Simulation summary

compound & symmetry & system & functional & remark & result \\
\hline
hexagonal Cu3Si (tricopper silicide) & No. 194 & - & r²SCAN & - & adsorption energy of CO by r2SCAN -0.64 eV \\
tetragonal MoRu4Al3 & No. 139 & - & r²SCAN & - & adsorption energy of CO by r2SCAN -2.378 eV \\
tetragonal LaPtGe(112) & No. 109 & - & r²SCAN & - & adsorption energy of CO by r2SCAN -1.387 eV \\
monoclinic AgSb2Te3Cl(210) & No. 11 & slab: large & r²SCAN & - & adsorption energy of CO by r2SCAN -0.36 eV \\
tetragonal Mg2Rh(001) & No. 139 & - & r²SCAN & - & adsorption energy of CO by r2SCAN -0.90 eV \\
hexagonal BaPt5(0001) & No. 191 & slab: large & r²SCAN & - & adsorption energy of CO by r2SCAN -2.49 eV \\
Zr2CN & P4/mmm & (110) surface, slab: large & r²SCAN & - & adsorption energy of CO by r2SCAN -0.934 eV \\
rhombohedral Ti5Sn2N3(01-18) & No. 166 & - & r²SCAN & - & adsorption energy of CO by r2SCAN -2.604 eV \\
ScRh3B & Pm-3m & (100) surface & r²SCAN & - & adsorption energy of CO by r2SCAN -2.281 eV \\
tetragonal MnPt8(301) & No. 139 & - & r²SCAN & - & adsorption energy of CO by r2SCAN -1.86 eV; adsorption energy of C by r2SCAN 2.61 eV; adsorption energy of C less that of CO by r2SCAN 4.48 eV \\
hexagonal Sc2NbAlB8(0001) & No. 191 & - & r²SCAN & - & adsorption energy of CO by r2SCAN -1.35 eV \\
tetragonal Mg2TiIr5B2(100) & No. 127 & - & r²SCAN & - & adsorption energy of CO by r2SCAN -2.228 eV \\
monoclinic HfTi4N4 & No. 12 & slab: large & r²SCAN & −2.82 eV and −4.31 eV on other faces & adsorption energy of CO by r2SCAN -3.442 eV \\
orthorhombic SrNi2Ga5(100) & No. 71 & slab: large & r²SCAN & - & adsorption energy of CO by r2SCAN -1.656 eV \\
orthorhombic NbGaSi(010) & No. 63 & - & r²SCAN & - & adsorption energy of CO by r2SCAN -1.29 eV \\
ZrAl3-type MnPd3(114) & - & - & r²SCAN & - & adsorption energy of CO by r2SCAN -2.127 eV \\
tetragonal NiIr3Si2(100) & No. 115 & - & r²SCAN & - & adsorption energy of CO by r2SCAN -2.40 eV \\
SrPtBi2 & P4/nmm & (101) surface, slab: large & r²SCAN & - & adsorption energy of CO by r2SCAN -1.19 eV \\
tetragonal GdRu2Si2(001) & No. 139 & - & r²SCAN & - & adsorption energy of CO by r2SCAN -1.097 eV \\
TiBe & Pm-3m & (100) surface & r²SCAN & - & adsorption energy of CO by r2SCAN -4.809 eV \\
TaNi2Al5 & I4/mmm & (114) surface & r²SCAN & - & adsorption energy of CO by r2SCAN -2.02 eV \\
hexagonal TbNi2Al(0001) & No. 194 & - & r²SCAN & - & adsorption energy of CO by r2SCAN -2.45 eV \\
Ti6GaGe & P-6m2 & - & r²SCAN & −4.58 eV on another face & adsorption energy of CO by r2SCAN -3.149 eV \\
corundum-type titanium(III) oxide(01-12) & - & - & r²SCAN & - & adsorption energy of CO by r2SCAN -0.957 eV \\
tetragonal BaRh2P2(001) & No. 139 & - & r²SCAN & - & adsorption energy of CO by r2SCAN -0.62 eV \\
CuAlP2S6 & P21 & (001) surface, slab: large & r²SCAN & - & adsorption energy of CO by r2SCAN -0.42 eV \\
monoclinic Zr2Ti2N3(31-1) & No. 12 & - & r²SCAN & - & adsorption energy of CO by r2SCAN -2.412 eV \\
ScTi & Pbcm & (100) surface & r²SCAN & - & adsorption energy of CO by r2SCAN -3.831 eV \\
rhombohedral Ti4O(11-26) & No. 148 & - & r²SCAN & - & adsorption energy of CO by r2SCAN -4.533 eV \\
tetragonal ZrNb2Al4(101) & No. 139 & - & r²SCAN & - & adsorption energy of CO by r2SCAN -1.848 eV \\
orthorhombic MoPt2Si3(010) & No. 26 & slab: large & r²SCAN & - & adsorption energy of CO by r2SCAN -1.275 eV \\